First-principles data

MACE-MPA-0 (machine-learned potential) gives a neutral N interstitial in Hf3GaC2 [P63/mmc] (36-atom cell, from the pure elements) a formation energy of -0.8 eV.
LDA predicts that a neutral Rh-on-Zn antisite (next to 12 Zn) in RhZn7 [Fm-3m] (32-atom cell, Rh-rich) (remark: doubtful: it includes the strain energy of another functional's geometry) has a formation energy of -1.2 eV.
GGA-PBEsol gives a neutral Co-on-Ga antisite (site 1 of 3) in MnCo3Ga2 [P-3m1] (36-atom cell, from the pure elements) a formation energy of 1.6 eV.
PET-OMat-S (machine-learned potential) gives v_Ge× in cubic cobalt gallium germanide (Co2GaGe) [Fm-3m, No. 225] (32-site supercell, all Δμ = 0 relative to the elemental phases) a formation energy of 0.9 eV.
r²SCAN gives Y_Sc× (site 4 of 5) in monoclinic yttrium scandium aluminum nitride (YSc5AlN7) [Cm, No. 8] (28-site supercell, all Δμ = 0 relative to the elemental phases) a formation energy of 1.0 eV.
GGA-PBEsol gives v_Ga× (next to 3 N and 1 P) in triclinic Al3Ga2N2P3 [P1, No. 1] (30-site supercell, all Δμ = 0 relative to the elemental phases) (remark: doubtful) a formation energy of 4.1 eV.
SevenNet-l3i5 (machine-learned potential) gives a neutral Te vacancy (site 3 of 4) in SnGe5Te6 [Pm] (24-atom cell, from the pure elements) a formation energy of 1.3 eV.
SevenNet-0 (machine-learned potential) gives Ni_Co× in orthorhombic cobalt nickel silicide (CoNi5Si6) [Pmm2, No. 25] (48-site supercell, all Δμ = 0 relative to the elemental phases) a formation energy of 0.0 eV.
GGA-PBEsol predicts that v_S× (next to 6 Ti) in trigonal Ti3ZrC2S2 [P3m1, No. 156] (32-site supercell, all Δμ = 0 relative to the elemental phases) has a formation energy of 3.9 eV.
r²SCAN gives Ni_Au× in cubic nickel gold carbide (Ni3AuC) [Pm-3m, No. 221] (35-site supercell, all Δμ = 0 relative to the elemental phases) a formation energy of 0.4 eV.
MACE-MPA-0 (machine-learned potential) gives v_Y× (site 1 of 2) in orthorhombic Y3GeTe2 [Immm, No. 71] (30-site supercell, all Δμ = 0 relative to the elemental phases) a formation energy of 2.1 eV.
r²SCAN+SOC gives Ir_Sc× (14-fold site) in tetragonal Sc-Ir-Cu compound Sc3Ir2Cu [P4/mmm, No. 123] (24-site supercell, all Δμ = 0 relative to the elemental phases) a formation energy of 1.8 eV.